r2SCAN predicts that Ba2N2Sn (Cmce, #64) has an average Bader charge of Ba of 1.37 e, an average Bader charge of Sn of 0.60 e and an average Bader charge of N of -1.67 e.